Calculated properties

- Cu2PtSc3 (P-3m1): r²SCAN mass density 7.36 g/cm³, ΔE vs. competing phases 0 meV atom⁻¹, cohesive energy 4.91 eV atom⁻¹, DOS at EF 0.61 per eV per atom
- calcite-type BO3V (R-3c): Boltzmann equation in r2SCAN+U (remark: without scattering by spins) lattice thermal conductivity anisotropy κ_max/κ_min at 300 K (r2SCAN+U, BTE) 1.04, lowest directional κL at 300 K (r2SCAN+U, phonon BTE) 31.18 W/mK, average lattice thermal conductivity at 300 K from the Boltzmann transport equation with r2SCAN+U 32.11 W/mK
- CdCN2 (R-3m): HSEsol electronic contribution to the dielectric constant 4.05, lowest optical phonon frequency at Γ 193 cm⁻¹, max. Gamma-point phonon frequency (incl. LO/TO splitting) 2276 cm⁻¹
- As2Li3Y (P-3m1): r²SCAN mass density 4.12 g/cm³, ΔE vs. competing phases -6 meV atom⁻¹, cohesive energy 3.59 eV atom⁻¹